First-principles data

Q: What does RPBE//rev-vdW-DF2 give for H2 adsorbed on Mo(321) precovered with 10.8 F per nm² (1.11 nm² cell) (remark: the same calculation in rev-vdW-DF2 missed its lab check on clean surfaces; it may split as it lands; it binds differently on the clean surface)?
A: The shift in adsorption energy vs. the clean surface (positive if weaker) is 0.29 eV.

Q: What does rev-vdW-DF2 give for HCOOH adsorbed on Ru(0001) precovered with 1.9 (Cp) per nm² (1.59 nm² cell) (remark: this method missed its lab check on clean surfaces; the clean surface's cell may differ in width)?
A: The shift in adsorption energy vs. the clean surface (positive if weaker) is 0.10 eV.